First-principles data

| compound | case | theory | shortest adsorbate–surface Zr–Rh distance [Å] |
|---|---|---|---|
| ZrCl4 on clean Rh(111) | non-dissociative adsorption, θ = 1.01 nm⁻² | vdW-DF2 | 2.52 |